Simulation summary

We ran r2SCAN+rVV10 on AsCoO6Sr(11-20) (P312) (7.3 Å film) and found that its electron affinity is 6.31 eV.

We ran HISS on N3Sc2Y(100) (P2_1/m) (5.6 Å film) and found that its electron affinity is 2.57 eV.

When the (11-20) surface of CaSn2Te3 (P-3m1) (8.9 Å film) is calculated with SOGGA, the electron affinity is 3.37 eV.

When a free-standing 2D crystal of GaInSe2 (Pmm2) (1 layer) is calculated with r2SCAN meta-GGA, the electron affinity is 3.96 eV.

When CrF6InSc(100) (C2) (8.7 Å film) is calculated with r2SCAN meta-GGA, the electron affinity is 3.08 eV.

We ran HISS on Pb5Se2Te3(100) (Immm) (8.9 Å film) (remark: doubtful: the cells may differ in a second way, such as a distortion that only some of them made, so their differences needn't come from the stated change) and found that its electron affinity is 3.61 eV.

We ran optB88-vdW on the (001) surface of CaO2 (Immm) (11.4 Å film) and found that its electron affinity is 2.63 eV.

We ran r2SCAN meta-GGA on the (100) surface of AgTeI (C2/m) (10.9 Å film) and found that its electron affinity is 5.00 eV.

When the (111) facet of tellurium (Te) (Pm-3m) (10.9 Å film) is calculated with MVS, the electron affinity is 5.43 eV. Experimentally, Te (P3121) has an electron affinity of 4.44 eV (298 K).

When the (11-20) surface of Zr2N2S (P-3m1) (7.2 Å film) is calculated with WC, the electron affinity is 3.29 eV.

We ran r2SCAN+rVV10 on the (010) surface of Cd3O2S (Cc) (17.0 Å film) and found that its electron affinity is 5.34 eV.

When Ag2CdS2Se2Si(110) (Fmm2) (8.5 Å film) is calculated with DFT (PBEsol), the electron affinity is 5.14 eV.

When As2In3P(100) (Imm2) (6.4 Å film) is calculated with DFT (PBEsol), the electron affinity is 4.60 eV.

We ran PBEsol+D3 on a sheet of AsSe2 (C2/m) (5 layers) and found that its electron affinity is 4.43 eV.

We ran r2SCAN+D4 on AgHgRbSe2(010) (C2/m) (8.8 Å film) and found that its electron affinity is 2.84 eV.

We ran HSE03 on BGa4NP4(010) (Cm) (3.6 Å film) and found that its electron affinity is 3.48 eV.

We ran vdW-DF-C09 on the (010) surface of YTaN2O (Pmc21) (10.9 Å film) and found that its electron affinity is 3.03 eV.

We ran r2SCAN meta-GGA on MoO8VW2(100) (Cmm2) (10.2 Å film) (remark: doubtful) and found that its electron affinity is 4.47 eV.

We ran r2SCAN+rVV10 on the (110) surface of TiO2-II (Pbcn) (3.5 Å film) and found that its electron affinity is 4.36 eV. Measurements on TiO2 (phase not stated) find an electron affinity of 4.8 eV (single crystal, (110) face, derived from measured work function minus bulk Fermi level depth, UPS and conductivity).

When Al3As4Ga2P(11-20) (R3m) (4.0 Å film) is calculated with r2SCAN meta-GGA, the electron affinity is 3.61 eV.

When BaBiHgRb(110) (F-43m) (5.9 Å film) is calculated with DFT (PBEsol), the electron affinity is 2.02 eV.

We ran HSEsol on the (110) surface of Fr2Se (Fm-3m) (14.9 Å film) and found that its electron affinity is 1.66 eV.

When the neutral point defect V_Mn in a sheet of Ca2I6Mn (36-atom cell) is calculated with HSE06 hybrid DFT, the electron affinity is 6.87 eV.

We ran HSE06 hybrid DFT on Br10NiY6(001) (P-1) (8.3 Å film) and found that its electron affinity is 3.01 eV.

We ran DFT-LDA on Ga2GeTe(110) (I-42d) (8.4 Å film) and found that its electron affinity is 4.25 eV.

We ran HSE06 hybrid DFT on AgScTe2(001) (P-42_1m) (13.7 Å film) and found that its electron affinity is 3.96 eV.

When GaIn4P4Sb(010) (Imm2) (6.3 Å film) is calculated with HSE06 hybrid DFT, the electron affinity is 4.62 eV.

When the (11-20) surface of KLuO2 (R-3m) (8.4 Å film) is calculated with HSE06 hybrid DFT, the electron affinity is 1.13 eV.

We ran r2SCAN meta-GGA on AsGa5N2P2(100) (Imm2) (7.3 Å film) and found that its electron affinity is 4.11 eV.

We ran DFT (PBEsol) on the (001) facet of cadmium hexafluorozirconate (CdZrF6) (Fm-3m) (16.9 Å film) and found that its electron affinity is 4.17 eV.

We ran PBEsol+D3(BJ) on AlBa3N3(0001) (P6_3/m) (11.1 Å film) and found that its electron affinity is 1.68 eV.

We ran r2SCAN+D3(BJ) on Br4CaLi2(110) (C2/m) (4.0 Å film) and found that its electron affinity is 2.33 eV.